{"compound": "orthorhombic AlInLa", "space_group": "Pnma, #62", "method": "r2SCAN", "field gradient Vzz (La) [×10²¹ V/m²]": 1.29, "field gradient's asymmetry (La)": 0.72, "quadrupole coupling size (La) [MHz]": 6.40, "highest NQR line (La) [MHz]": 1.30, "field gradient Vzz (In) [×10²¹ V/m²]": 7.11, "field gradient's asymmetry (In)": 0.14}
{"compound": "monoclinic CLa6S5", "space_group": "C2/m, #12", "method": "HSE06", "calculated band gap [eV]": 0.00}
{"compound": "tetragonal CoNSr2Zn", "space_group": "P4/mmm, #123", "method": "r2SCAN", "colour CIELAB (L*)": 69, "colour CIELAB (a*)": 2, "colour CIELAB (b*)": -5, "colour CIELAB (C*)": 5}
{"compound": "hexagonal Fe3GeSc2", "space_group": "P6_3/mmc, #194", "method": "r2SCAN", "mean Bader charge (Sc) [e]": 1.45, "mean Bader charge (Fe) [e]": -0.59, "mean Bader charge (Ge) [e]": -1.15}